Calculated properties

AlSb with 45% AlAs, doped with 10^17.4 cm⁻³ Be, grown at 900 °C with anion share 0.25; HSE (33% exact exchange) defect energies in mass action; log10 of the hole concentration in cm⁻³ 17.34; solid solubility as log10(atoms/cm³) 18.61; supersaturation expressed as a chemical potential difference -0.533 eV
BaLaSi in P4/nmm; PBE; magnetization M 0.0 μ_B/atom